Simulation summary

Formula & Space group & System & Functional & Remark & Result & lab value \\
\hline
SrPtAgGa2 & Cmme & Au substituting for Ag, 1 in 6 & LDA & doubtful: it includes the strain energy of another functional's geometry & energy of substitution -0.67 eV & - \\
SrBi2O4 & R-3m, No. 166 & atomically thin sheet, 1L & rev-vdW-DF2 & - & mh* (harmonic average over directions) 1.026 m_e & - \\
(010) ordered Ta0.5Nb1.5C surface & Pmn2_1, No. 31 & 10.9 Å thick & HSE06 & - & theoretical electronic band gap 0.00 eV & - \\
ZrSiO4 & I41/amd & Rh substituting for Si, 12.5% Rh & rSCAN & doubtful & theoretical largest gap near EF 1.791 eV & undoped ZrSiO4 (body-centred tetragonal, I41/amd): band gap = 6.5 eV (approximate) \\